First-principles data

| compound | space group | case | method | remark | result |
|---|---|---|---|---|---|
| ordered Cd0.75Zn0.25S0.5Te0.5 | P3m1, No. 156 | at 4.5 GPa | DFT-PBEsol | without LO-TO splitting | highest optical phonon frequency at Γ 332 cm-1 |
| ordered In0.25Ga0.75P0.75Sb0.25 | P3m1, No. 156 | - | optPBE-vdW | - | bulk modulus 58 GPa |
| Hf2Ta3NbN6 | P-6m2 | - | DFT (LDA) | doubtful: it includes the strain energy of another functional's geometry | ΔEf -1.69 eV per atom |
| ZrNbV4 | F-43m, No. 216 | +1% uniaxial strain along [111], other dimensions held | PET-OMAD-S (machine-learned potential) | - | lowest Γ-point phonon frequency excluding acoustic modes (imaginary reported as negative) 130.0 cm-1 |